We ran DFT-PBEsol on Lu<sub>2</sub>Se (P6<sub>3</sub>/mmc) (partner: Mg(0001)) and found that its work of adhesion to Mg(0001) (PBEsol) is 1.57 J/m^2, its wetting ratio W<sub>ad</sub>/2γ with Mg(0001) (PBEsol) is 1.252 and its interface energy with Mg(0001) (PBEsol) is 0.23 J/m^2.